With CCSD(T)//ωB97X-D3(BJ), we obtain for gaseous BCl2(NC4H8) (name: dichloro(pyrrolidino)borane) (remark: not checked against measurements; the ion is at best metastable) a first VDE of the corresponding monoanion of 0.69 eV.